Simulation summary

compound	space group	system	functional	remark	result
Ag-substituted hexagonal MoSi₂(10-11) (one Mo site, 1.2 Å below the Si-terminated surface)	-	Ag relaxes off the site	rev-vdW-DF2	-	vertical offset of Ag above the highest atoms of the clean substrate 0.03 Å; Ag offset from the lattice site 1.33 Å; minimum Ag–Si interatomic distance 2.50 Å; Bader net atomic charge Q(Ag) -0.16 e; maximum displacement of the host atoms 0.22 Å
zircon-type ZrSiO₄	-	vacant Si site (VSi), charge 0, spin 1, about C1 symmetry, nucleus: Si with 4 O at 1.62 to 1.64 Å, 3.07 Å from the atom with the most spin	DFT-HSE06	a lower, rearranged state exists; the state is in doubt; the isotropic part lacks core polarization	Fermi-contact hyperfine coupling a for silicon-29 0.47 MHz; ²⁹Si anisotropic hyperfine parameter b (with A∥ = a + 2b) -0.41 MHz
alpha-alumina	R-3c	Ca-Ge pair (CaAl–GeAl), in its lowest form at each charge	DD-r2SCAN	the supercell may bias an open shell's anisotropy; not checked against measurements	slope of defect formation energy vs. (001) biaxial tensile strain, charge state +2, Fermi level at VBM -238 meV/%; strain sensitivity of the defect formation energy under [100] uniaxial tensile stress, signed minimum over orientations (q = +2, Fermi level at VBM) -116 meV/%; strain coefficient of the formation energy (tension positive) for uniaxial loading along [100] with free lateral relaxation, most positive over orientations, charge +2, Fermi level at E_V -43 meV/%
lone Bi adatom on stepped Pd(111) at the B step (triangular microfacet)	-	-	transition-state theory on RPBE with PBEsol's prefactor	the same calculation in r2SCAN+rVV10 missed its lab check on barriers; the slab's magnetism may be an artefact; only a scale, as the barrier is under 3 kT	rate constant k(250 °C) per path for terrace hops 1.6e+11 s⁻¹; rate constant k(400 °C) per path for terrace hops 2.6e+11 s⁻¹
4H-silicon carbide	P6₃mc	Al-P pair (AlSi–PSi), 4H polytype, charge 0, C1 symmetry	PBEsol at r2SCAN's lattice	-	average distance between the defect P atom and 4 neighboring C atoms 1.814 Å
gas-phase oxidative addition Ir(EtCp)(CO) + CH3CH2I → Ir(C2H5)(EtCp)I(CO)	-	-	transition-state theory with Eckart tunneling on r2SCAN-D4//ωB97X-D3(BJ)	the same calculation in ωB97M-V missed its lab check on rates; needs a change of spin, so may be far slower; overstated, as the saddle lies below the reactants; may be far slower at low pressure; a path in another spin may be far faster; strong spin-orbit coupling is left out; backside and radical paths weren't searched	base-10 logarithm of the bimolecular rate constant in cm³ molecule⁻¹ s⁻¹ for the singlet path at 100 °C in the high-pressure limit -10.9; base-10 logarithm of the bimolecular rate constant in cm³ molecule⁻¹ s⁻¹ for the singlet path at 200 °C in the high-pressure limit -12.0; base-10 logarithm of the bimolecular rate constant in cm³ molecule⁻¹ s⁻¹ for the singlet path at 300 °C in the high-pressure limit -12.8; base-10 logarithm of the bimolecular rate constant in cm³ molecule⁻¹ s⁻¹ for the singlet path at 400 °C in the high-pressure limit -13.3
m-hafnium oxide	-	C-Sr pair (CO–SrHf), charge +2, on the O site with 3 Hf at 2.04 to 2.14 Å	DFT-r2SCAN	such values missed their lab check	O 1s E_B(defective) − E_B(pristine) in the initial-state picture for an atom 4.6 Å from the defect centre 0.75 eV; O 1s E_B(defective) − E_B(pristine) in the initial-state picture for an atom 5.8 Å from the defect centre 0.82 eV
reaction Zr(CH3)* → Zr* + CH3* on Al-terminated D023-ZrAl3(110)	-	-	RPBE//rev-vdW-DF2	the saddle has no imaginary mode on a rigid slab	E_a from the adsorbed reactant 1.06 eV
amorphous In₂O₃	-	O atom (bonded to 3 In; 3.08 Å from the defect) at an O vacancy holding one H (charge +1; as H on metal; the missing O was bonded to 4 In; nearest metals In at 2.3 Å, In at 2.4 Å, In at 2.5 Å, In at 2.6 Å and In at 3.5 Å)	DFT-r2SCAN	not checked against measurements; a learned potential made the glass; without the cell's charged background, about 0.2 eV higher per unit of positive charge; with the core hole its sign may differ	initial-state O 1s core-level shift (CLS) from the mean O binding energy in the defect-free film 0.03 eV; change in the atom's initial-state O 1s binding energy on introducing the defect 0.29 eV
H₂O₂ on the (110) surface of molybdenum precovered with 4.5 N(CH₃)₂ species per nm²	-	1.12 nm² cell	r2SCAN+rVV10//rev-vdW-DF2	the same calculation in rev-vdW-DF2 missed its lab check on clean surfaces	E_ad (negative = bound) -0.43 eV
Sb-substituted In₂O₃ (Ia-3, 3.12% of In atoms replaced, dopant density 9.5×10²⁰ cm⁻³)	-	periodic array of neutral dopants, site beside 6 O, at the undoped r2SCAN lattice, site symmetry -3, no spin-orbit coupling	TASK on r2SCAN geometries	not checked against measurements; another form is close in energy, and other methods may prefer it	Fermi level relative to the conduction band minimum of the undoped host at the same electron concentration with a jellium background 1.612 eV
regular O atom near the interface of nitrided SiO2 on the polar faces of 4H-SiC	-	1.0 Å into the amorphous SiO2 from interface 1, the Si face, (0001), of 4H-SiC against nitrided SiO2, total charge +1, reaction: H in a bond of the channel → H on the interface's O	DFT-HSE06	one path at one site in one model; not checked against measurements	forward activation energy 0.68 eV; activation energy for the reverse reaction, E_a,r 1.56 eV; E_FS − E_IS -0.88 eV